K3TlO3 (C2/m, No. 12) | r2SCAN (remark: the crystal is unstable) | decomposition energy per O2 released 2.69 eV per molecule
Tl2AgTaTe4 (I-42m, No. 121) | r2SCAN+rVV10 | crystallographic density D_x 7.93 g/cm³ | cohesion energy 3.58 eV per atom